First-principles data

Q: What does r2SCAN-L give for tetragonal CuNb2Sb3 (space group #115)?
A: The E_form is -0.18 eV atom⁻¹.

Task: estimate the r2SCAN+D3(BJ) result for trigonal HfSnSSe3 (space group #156).
Answer: E_form -1.03 eV atom⁻¹